Simulation summary

Q: What does r2SCAN give for orthorhombic intermetallic Au4Zn8Ga (space group Pmm2)?
A: The cell volume per atom is 16.6 Å³ per atom.

Q: What does r2SCAN+U give for monoclinic calcium yttrium manganese oxide (Ca3YMn4O12) (space group Pm)?
A: The bulk modulus is 186 GPa.